DFT results

[r²SCAN + transition-state theory with a kT/h prefactor] Si dangling bond back-bonded to three O atoms near the Si(001)/SiO2 interface, model 3, 3.6 Å into the amorphous SiO2 from interface 2, total charge 0, reaction: Si-H + HCl → Si-Cl + H2 (remark: one path at one site in one model; not checked against measurements): lg(kf/s⁻¹), ZPE-corrected, at 125 °C = -6.1, lg(kf/s⁻¹), ZPE-corrected, at 400 °C = 1.9, log10 k_−1 (k_−1 in s⁻¹, reverse step, ZPE-corrected) at 125 °C = -13.1, log10 k_−1 (k_−1 in s⁻¹, reverse step, ZPE-corrected) at 400 °C = -2.3
[harmonic transition-state theory on RPBE//rev-vdW-DF2] SiH2I2(ads) → SiH2I(ads) + I(ads) on Si-terminated tetragonal MoSi2(112), N(CH3)2-precovered at 4.0 nm⁻², supercell area of 1.24 nm² (remark: the barrier may be too high, as the path starts above the reactants' lowest state; the surface itself rearranges; the layer rearranges into a higher form than its reference, and a lower one may exist; DFT didn't follow the whole path; the reactant is unbound in this method, so this means little): decadic logarithm of the forward rate coefficient in s⁻¹ at 200 °C = -15.4, decadic logarithm of the forward rate coefficient in s⁻¹ at 300 °C = -10.5, decadic logarithm of the forward rate coefficient in s⁻¹ at 400 °C = -7.0
[HISS] hydrogen interstitial close to the amorphous La2O3/amorphous HfO2 interface, z = 5.2 Å into a-HfO2 (z = 0 at interface 1), nearest bonded atoms 1 O at q = +1 and 3 Hf at q = -1 (remark: one site in one model; the same calculation in HSE06 missed its lab check): (+1/-1) charge transition level above the VBM of amorphous La2O3 = 3.46 eV
[HSE06 ΔSCF on r²SCAN+rVV10 geometries] TiO2(001) (anatase, hydroxylated, terminal OH at 4.7 nm⁻²), Ti atom (in C6H15O3Ti; bonded to 3 O, and to 2 O of the surface) of the adsorbed product of the step O-H* + Ti(OEt)4 → O-Ti(OEt)3* + EtOH, adsorption density 0.78 nm⁻² (remark: not checked against measurements; the real surface's full reconstruction is left out; the product may have lower forms; less sure for a transition metal in a compound): core-level Ti 2p3/2 binding-energy shift (relative to Ti bonded to 4 O in gaseous Ti(OEt)4) = 0.49 eV
[DFT (r2SCAN)] β-Ga2O3 (space group C2/m), C on O's site next to Ti on Ga's site, charge +1, on the O site with 3 Ga at 1.84 to 1.94 Å and the Ga site with 6 O at 1.94 to 2.07 Å (remark: such values missed their lab check, which had only other elements): mean initial-state Ga 2p binding energy shift of 2 atoms at 2.5 Å from the defect centre, relative to the pristine crystal = 0.15 eV, mean initial-state Ga 2p binding energy shift of 2 atoms at 3.0 Å from the defect centre, relative to the pristine crystal = 0.81 eV, Ga 2p XPS binding energy shift from the pristine host (initial-state approximation, one atom 3.2 Å away from the defect center) = 0.39 eV, Ga 2p XPS binding energy shift from the pristine host (initial-state approximation, one atom 4.0 Å away from the defect center) = 0.55 eV
[r²SCAN+rVV10 + transition-state theory with a kT/h prefactor] a regular Si-O bond near the interface of SiO2 on Si0.5Ge0.5(001) strained to Si, 0.8 Å into the amorphous SiO2 from interface 1, total charge 0, reaction: Si-O + HF → Si-F + H-O (remark: one path at one site in one model; an end point may not be fully relaxed; not checked against measurements): lg(kf/s⁻¹), ZPE-corrected, at 125 °C = -7.8, lg(kf/s⁻¹), ZPE-corrected, at 400 °C = 0.9, log10 k_−1 (k_−1 in s⁻¹, reverse step, ZPE-corrected) at 125 °C = 8.9, log10 k_−1 (k_−1 in s⁻¹, reverse step, ZPE-corrected) at 400 °C = 10.8
[r²SCAN+rVV10 on r²SCAN geometries] hydroxylated monoclinic HfO2(001), with 7.6 bridging OH per nm², then modified (added HF: 5.7 per nm²), recoil ejection of HfF from the surface, kick along the outward surface normal applied to HfF as a unit, 5 Hf-O and 1 Hf-F surface bonds, Hf 1.93 Å beneath the topmost atom, 1.06 nm² supercell, T = 0 K (remark: not checked against measurements): E_removal (neutral HfF to infinite separation, unrelaxed) = 21.31 eV
[rev-vdW-DF2] surface-hydroxylated α-Al2O3(0001) with bridge-bonded OH at an areal density of 15.3 nm⁻², band of the antisymmetric N-C stretch of CH3 bonded to N (mixed with the bend of OH bonded to two Al; rock of CH3 bonded to N; one mode per cell) at the reacting site before the step O-H* + O-SiMe2(NMe2)* → (O)2SiMe2* + HNMe2 (earlier: SiMe2(NMe2)2 binds at O-H and loses NMe2 as HNMe2), 1.4 nm² surface cell: average bond length for the stretching mode = 1.461 Å